Calculated properties

According to r2SCAN meta-GGA, orthorhombic Ga5As2PS3 (Pmm2, #25) has a bulk modulus K of 53 GPa.
At the r2SCAN meta-GGA level, the 119Sn Mössbauer resonance in orthorhombic intermetallic Nb5Ru6Sn (Immm, #71) shows a Sn IS vs. CaSnO3 or SnO2 of 1.27 mm/s, a quadrupolar splitting for Sn of 0.39 mm/s, an electric field gradient Vzz at Sn of -4.69 ×10²¹ V/m² and an EFG asymmetry parameter η at the Sn site of 0.25.
According to r2SCAN meta-GGA, hexagonal intermetallic Lu3NiGa5 (P-62m, #189) has a magnitude of CQ(Ni) of 10.3 MHz and a highest NQR transition frequency for Ni of 5.14 MHz.
According to r²SCAN+rVV10 shifted to the HSE06 gap, rhombohedral C30H41KO6Si (R3m, #160) has an absorption threshold for vertical transitions at α = 1 μm⁻¹ of 4.54 eV, a theoretical E_onset − Eg of 0.63 eV, an absorption threshold for vertical transitions at α = 10 μm⁻¹ of 5.52 eV, an optical absorption coefficient for vertical transitions at a wavelength of 589 nm of 0.00 per μm and an ideal solar conversion efficiency of a 0.5 micron thick PV cell without phonon-assisted absorption of 0.0 %.
At the r²SCAN+rVV10 level, rhombohedral potassium thallium terbium bromide (KTl2TbBr6) (R3, #146) shows a number of electrons in occupied 3p states per K atom of 6.0, an occupied K 3p band center relative to the valence band maximum of -11.99 eV, a number of electrons in occupied 6s states per Tl atom of 2.0, an occupied Tl 6s band center relative to the valence band maximum of -3.16 eV, a number of electrons in occupied 6p states per Tl atom of 0.8 and a number of electrons in occupied 5d states per Tb atom of 1.7.
At the r²SCAN + spin-orbit coupling level, orthorhombic barium magnesium manganese telluride (BaMgMnTe3) (Cmcm, #63) shows an anisotropy constant K of 0.10 MJ/m³ and a magnetic anisotropy ΔE of 0.12 meV per magnetic atom.
According to r2SCAN meta-GGA, tetragonal cesium cadmium fluoride (Cs3Cd2F7) (I4/mmm, #139) has an electron DOS effective mass of 0.50 m0, a NC (300 K) of 8.8e+18 cm^-3, an energy separation between the two lowest conduction bands of 1.13 eV, an effective mass of a hole (m*h) of 2.3 m0, a mdh* of 9.8 m0 and a valence band effective density of states Nv at 300 K of 7.7e+20 cm^-3.
According to HSE06 hybrid DFT, monoclinic nickel palladium fluoride (NiPd2F8) (C2/m, #12) has a theoretical Eg of 2.60 eV.